Calculated properties

According to DFT (PBEsol), W5NbRh2 (P-4m2) has a C33 of 544.3 GPa, a C44 of 82.34 GPa, a ν_VRH of 0.320, a longitudinal sound speed in the polycrystalline material of 5.288 km s⁻¹, a v_t (polycrystal) of 2.722 km s⁻¹ and a Debye temperature Θ_D from the average sound velocity of 364.3 K.